First-principles data

r²SCAN gives Al at the (11-24)[1-100] symmetric tilt grain boundary in hcp Ru (substituting for Ru, 3.1 solute atoms per nm²) a shortest Al-Ru contact of 2.36 angstrom, a q_Bader(Al solute) of 2.00 e and a change in grain boundary normal expansion with respect to the clean boundary of -0.01 angstrom. r²SCAN gives substitutional Al on the Ru site at the Σ5(310)[001] symmetric tilt grain boundary of CsCl-type RuAl (3.55 solute atoms per nm²) a shortest Al-Ru contact of 2.45 angstrom, a shortest aluminum-aluminum distance of 2.61 angstrom and a change in grain boundary normal expansion with respect to the clean boundary of 0.06 angstrom.